Si at the Σ11 (332)[1-10] symmetric tilt grain boundary in bcc Mo, substituting for Mo, 4.3 solute atoms per nm²
functional: r²SCAN + Landauer transport
remark: this method missed its lab check on pure metals' clean boundaries; the solute changed the boundary's structure; may not be converged
specific resistance added to the clean boundary's: 0.097 fΩ m²
specific resistance: 1.01 fΩ m²
mean electron reflection probability: 54.9 %
Landauer conductance per area: 0.5431 ×10¹⁵ S/m²